PBEsol run on ordered Ge₀.₂₅Si₀.₇₅ (Pmm2), at p = 2 GPa finished: directional harmonic mean hole mass ⟨1/m_h*⟩⁻¹ = 0.188 mₑ
LDA run on Al₃As₂P (P3m1) finished: directional harmonic mean hole mass ⟨1/m_h*⟩⁻¹ = 0.280 mₑ